DFT results

Formula; Space group; System; Method; Enthalpy of solution of S substituting for N [eV]; E_sol(S_N) at the solubility limit [eV]; Volume change per S atom substituting for N [Å^3]
Zr5BN4; I4/m; S at infinite dilution; r2SCAN; -1.75; 1.66; 11.3
HfZr4N6; Cmcm; dilute S solute; r2SCAN; -0.27; 1.83; 12.0
ε-tantalum mononitride; P-62m; S at infinite dilution; r2SCAN; 1.71; 3.48; 10.9
TiMoN2; Pmmn; S at infinite dilution; r2SCAN; 2.21; 3.67; 10.2
ZnHf4N3; P63/mmc; dilute S solute; r2SCAN; -0.99; 2.01; 8.4
YMoN2; Pnma; S at infinite dilution; r2SCAN; -0.16; 2.05; 11.0